Compound  System  Theory  Remark  Result
transition state for N penetration into the Mo(110) surface  N overlayer of areal density 10.7 nm⁻² (6 atoms per cell), most weakly held atom between its optimal sites on the surface and no more than 2.15 Å beneath it, remainder left adsorbed  rev-vdW-DF2  the saddle leads to a state with another adatom moved  height of N above the clean surface's top atoms -0.82 Å; distance from N to the nearest Mo 2.00 Å; distance from N to the nearest other N of the layer 2.63 Å; Bader charge of N -1.32 e
transition state for N penetration into the Ir(100) surface  N coverage 1.7 atoms/nm², between the most stable subsurface sites at depths of up to 2.15 Å and 2.15–4.3 Å  rev-vdW-DF2  the real surface reconstructs, unlike this one; the saddle leads to a state with a displaced host atom  height of N above the clean surface's top atoms -1.30 Å; distance from N to the nearest Ir 1.91 Å; Bader charge of N -0.69 e
transition state for N penetration into the Ru(10-10) surface  N coverage 1.4 atoms/nm², between the most stable subsurface sites at depths of up to 2.15 Å and 2.15–4.3 Å  rev-vdW-DF2  -  height of N above the clean surface's top atoms -2.96 Å; distance from N to the nearest Ru 1.83 Å; Bader charge of N -0.92 e
atomic N on the Cu(100) surface  1.7 N atoms/nm², most stable site  rev-vdW-DF2  -  height of N above the clean surface's top atoms 0.52 Å; distance from N to the nearest Cu 1.91 Å; Bader charge of N -1.04 e
N in place of one Ti atom 1.3 Å below the Al-terminated γ-TiAl(110) surface  indices of the four-atom cell, N relaxes off the site  rev-vdW-DF2  -  height of N above the clean surface's top atoms -2.60 Å; displacement of N from the lattice site 1.88 Å; distance from N to the nearest Ti 1.96 Å; distance from N to the nearest Al 2.02 Å; Bader charge of N -2.04 e; largest displacement of a host atom 0.60 Å
interstitial nitrogen impurity just beneath the (111) face of rhodium  adsorbate density 5.3 N nm⁻² (3/cell), lowest-energy position of the weakest-bound atom for depths from 2.15 to 4.3 Å, remaining adsorbates on the surface  rev-vdW-DF2  -  height of N above the clean surface's top atoms -3.19 Å; distance from N to the nearest Rh 1.99 Å; distance from N to the nearest other N of the layer 4.67 Å; Bader charge of N -0.82 e